1. TiN (100) on top of YPO4 (110): r²SCAN+rVV10 shortest distance across 2.21 Å, interface dipole -0.462 eV
2. Pt (100) on top of Ga3PO7 (11-20): r²SCAN+rVV10 shortest distance across 2.01 Å, interface dipole 0.260 eV
3. In (110) on top of SiC (110) (F-43m): r²SCAN+rVV10 shortest distance across 2.27 Å, interface dipole -0.972 eV
4. Im-3m W(110) on P4/mmm K2PdCl4(100): r²SCAN+rVV10 shortest distance across 2.47 Å, interface dipole 1.54 eV
5. Pm-3m SrMg(110) on Cc Cu2GeS3(010): r²SCAN+rVV10 shortest distance across 2.59 Å, interface dipole -1.71 eV
6. SrSn (010) on top of Ga3PO7 (11-20), fit 2: r²SCAN+rVV10 shortest distance across 2.42 Å, interface dipole -2.07 eV
7. TiRu (100) on top of SnTe (100), fit 3: r²SCAN+rVV10 shortest distance across 2.76 Å, interface dipole -0.518 eV
8. NiB (110) on top of WO3 (001): r²SCAN+rVV10 shortest distance across 1.40 Å, interface dipole -1.58 eV
9. InN (0001)A on top of RbHoS2 (0001): r²SCAN+rVV10 shortest distance across 2.77 Å
10. body-centered cubic W (111) on top of Sb2S3 (100): r²SCAN+rVV10 shortest distance across 2.29 Å, interface dipole -0.482 eV
11. Pd (111) on top of BaAl2O4 (0001): r²SCAN+rVV10 shortest distance across 2.12 Å, interface dipole 0.861 eV
12. Mg (0001) on top of MgB4 (001): r²SCAN+rVV10 shortest distance across 2.37 Å, interface dipole -0.707 eV